Calculated properties

Zn7SSe6 in Imm2, neutral interstitial Zn, 28 atoms per supercell, pure elements as reference by optB88-vdW (remark: doubtful: it includes the strain energy of another functional's geometry) -> defect formation energy 2.90 eV
AlRh2Ta in I4/mmm, neutral vacancy on the Al sublattice, 32 atoms per supercell, pure elements as reference by PET-OMat-S (machine-learned potential) -> defect formation energy 2.13 eV
IrCuZn6 in Pmm2, neutral Ir-on-Zn antisite (site 3 of 4), 32-atom cell, from the pure elements by LDA (remark: doubtful: it includes the strain energy of another functional's geometry) -> defect formation energy 0.06 eV
Al4MoTi in I-4m2, neutral vacancy on the Al sublattice (next to 8 Al and 4 Ti), 48 atoms per supercell, pure elements as reference by LDA (remark: doubtful: it includes the strain energy of another functional's geometry) -> defect formation energy 1.87 eV
TiAl2 in I41/amd, neutral Al vacancy (next to 8 Al and 4 Ti), 24-atom cell, Ti-rich by SevenNet-0 (machine-learned potential) -> defect formation energy 0.93 eV
BaMo6Te8 in R-3, neutral Mo vacancy, 30-atom cell, from the pure elements by HSE (remark: doubtful: it includes the strain energy of another functional's geometry) -> defect formation energy 2.32 eV
Ni14MnV in P4/mmm, neutral antisite Mn on the Ni sublattice (site 1 of 5), 32 atoms per supercell, pure elements as reference by MACE-MPA-0 (machine-learned potential) -> defect formation energy -0.55 eV
Al2GaP2As in Cm, neutral vacancy on the P sublattice (next to 3 Al and 1 Ga), 36 atoms per supercell, pure elements as reference by r²SCAN -> defect formation energy 4.60 eV